* AuPb2Sn2 (100) (space group #41), 6.9 Å thick: PBEsol work function φ 3.73 eV
* LaIn3 (space group Pm-3m), (111) surface, 13.9 Å film: PBE+D3(BJ) work function φ 3.57 eV